Computed values

[SevenNet-0 (machine-learned potential)] ordered Hf0.5Ti0.5O2 (#125), -0.8% biaxial strain in the (001) plane: volume = 10.4 Å³/atom
[PBE+U] SrFeCo4O7 (#36): volume = 12.4 Å³/atom